{"compound": "La₂Ru₂GeSi", "space_group": "P4mm", "system": "neutral interstitial ruthenium (Ruᵢ), 24-site supercell", "method": "TPSS", "average DOS within approximately ±0.4 eV of the Fermi level [states/eV per atom]": 0.630}